Computed values

We ran DFT (r2SCAN) on O5V2 (space group P-4m2) and found that its density is 3.43 g/cm^3, its decomposition energy (negative if stable) is 14 meV per atom and its cohesion energy is 5.83 eV/atom. When O5V2 (Pmmn) is measured, the density is 3.36 g/cm³ (293 K) and the cohesive energy is 5.56 eV per atom. We ran DFT (r2SCAN) on NaBa3CuTe4 (space group R3m) and found that its magnetization M is 0.00 μB/atom. When GeN31Sc35 (space group P4mm) is calculated with DFT (r2SCAN), the E_form is -2.02 eV/atom. We ran DFT (r2SCAN) on a (01-12)-oriented surface of Ca7Nb2O12 (space group R32) and found that its r2SCAN molecular adsorption energy of H2 is -0.18 eV. When CoFeTi2 (space group Fm-3m) is calculated with DFT (r2SCAN), the incompressibility is 150 GPa. When InOSc2 (space group Cmcm) is calculated with DFT (r2SCAN), the volume is 17.5 Å³ per atom. We ran DFT (r2SCAN) on a (10-10)-oriented surface of In5O18Sc3Sn2Zn2 (space group P3) and found that its γ_surf is 1.58 J/m2. We ran DFT (r2SCAN) on a (01-12)-oriented surface of AuInS2 (space group R-3m) and found that its ionisation potential from a semi-local functional is 6.04 eV and its χ (semilocal DFT) is 4.77 eV. We ran hybrid DFT (HSE06) on B6Mg4O13 (space group I-43m) and found that its magnetization M is 0.00 μB/atom. We ran r2SCAN+rVV10 on Mo2O11V2 (space group P-1) and found that its density is 3.94 g/cm^3 and its cohesion energy is 5.80 eV/atom. When a (1 2 1)-oriented surface of PdPtSe2 (space group P42/m) is calculated with DFT (r2SCAN), the VBM depth below vacuum is 5.49 eV. When Cd3Cu2Ge2S8 (space group P-4) is calculated with hybrid DFT (HSE06), the computed smallest direct gap is 1.98 eV and the computed E_g (with SOC) is 1.97 eV. When AlGe2Hf3LaO18Sr5 (space group C2) is calculated with DFT (r2SCAN), the volume is 12.3 Å³ per atom. We ran DFT (PBEsol) on AlCuLu2 (space group P4/mmm) and found that its E_form is -0.33 eV/atom. When Se3ThZn (space group Cmcm) is calculated with DFT (r2SCAN), the magnetization M is 0.00 μB/atom. When LaRu3Th2 (space group Pmmn) is calculated with DFT (r2SCAN), the magnetization M is 0.00 μB/atom. We ran DFT (r2SCAN) on Co2GaZn (space group I4/mmm) and found that its E_form is -0.07 eV/atom. We ran DFT (r2SCAN) on Hf9N12Na2 (space group C2/m) and found that its surface energy of the most stable facet and termination is 0.59 J/m2. When the neutral v_N defect in BaCoN (space group Pnma) is calculated with DFT (r2SCAN), the M_tot(with vacancy) − M_tot(pristine) is -0.98 μ_B. We ran HSE06 with spin-orbit coupling on Al3Li3Sb4 (space group P-42m) and found that its difference between the direct and fundamental band gaps (HSE06+SOC) is 0.00 eV and its spin–orbit lowering of the HSE06 gap E_g is 0.22 eV. We ran DFT (r2SCAN) on WRe2Fe2CoP3 (space group Pnma) and found that its magnetization M is 0.00 μB/atom. We ran DFT (r2SCAN) on Ba2OSi2Ti2 (space group I4/mmm) and found that its E_form is -1.18 eV/atom. When Ga7O28SbTi8 (space group P1) is calculated with hybrid DFT (HSE06), the magnetization M is 0.00 μB/atom. We ran DFT (r2SCAN) on AlIn4N5 (space group P21) and found that its volume is 14.4 Å³ per atom. We ran DFT (r2SCAN) on DyO4Pa (space group P4/mmm) (remark: 4f moments left out) and found that its magnetization M is 0.00 μB/atom. We ran revTPSS on IrMg2 (space group I4/mmm) and found that its volume is 16.4 Å³ per atom. We ran r2SCAN+rVV10 on BiMnS3SbSe (space group Cmc21) and found that its magnetization M is 0.00 μB/atom. When Cu6GeS9Si2 (space group P1) is calculated with DFT (r2SCAN), the E_form is -0.51 eV/atom. When Al17As35Ga18Ge2 (space group P1) is calculated with DFT (r2SCAN), the E_form is -0.51 eV/atom. When Mo2O36Sc17TaTc (space group P1) is calculated with DFT (r2SCAN) (remark: the magnetic order is undecided), the maximum local magnetic moment is 1.66 μ_B, the μ_0M_s is 0.05 T and the ferromagnetic stabilization energy relative to the lowest competing magnetic order is 0.0 meV per magnetic atom. We ran DFT (r2SCAN) on ZrAl2Ge (space group Pmma) and found that its E_form is -0.39 eV/atom. When Cu4Ni2Sn5 (space group C2/c) is calculated with DFT (r2SCAN), the magnetization M is 0.00 μB/atom.